Within DFT (r2SCAN), the 12 O atoms (those within 4 Å of the defect) at an O vacancy holding one H (charge +1; as H on metal; the missing O was bonded to 3 In and 1 Ga; nearest metals Ga at 1.9 Å, In at 2.2 Å, In at 2.4 Å, In at 2.6 Å and Ga at 3.6 Å) in non-crystalline InGaZnO₄ (remark: not checked against measurements; a learned potential made the glass; without the cell's charged background, about 0.2 eV higher per unit of positive charge) is found to have an average initial-state O 1s core-level binding energy shift relative to the same atoms in the defect-free structure of 0.18 eV.